Simulation summary

formula; space group; theory; average Bader volume per Ba atom [Å³]; average Bader volume per Eu atom [Å³]; average Bader volume per I atom [Å³]; average Bader volume per Br atom [Å³]
monoclinic BaEuI2Br2; No. 13; r²SCAN+rVV10; 28.6; 22.4; 51.8; 41.4